formula	space group	case	method	result
trigonal dipalladium silicide	P31m, No. 157	substitutional Bi on the Pd site (4-fold site), 1 of 18 replaced	PBEsol	substitution energy 4.0 eV
monoclinic In<sub>3</sub>GaPSb<sub>3</sub> (010) surface	Cm, No. 8	11.1 Å thick layer	GAM	ionization potential 4.7 eV